DFT results

Within r²SCAN+rVV10, thiophene adsorbed on bare Co(0001) (coverage 1.19 per nm², intact) (remark: at best metastable, as a reacted form is lower in r2SCAN+rVV10) is found to have a shortest C-Co bond length between adsorbate and surface of 1.99 Å, a shortest S-Co bond length between adsorbate and surface of 2.25 Å, a largest adsorption-induced change in S-C bond length of 0.082 Å and a largest Δd(C-C) on adsorption of 0.070 Å.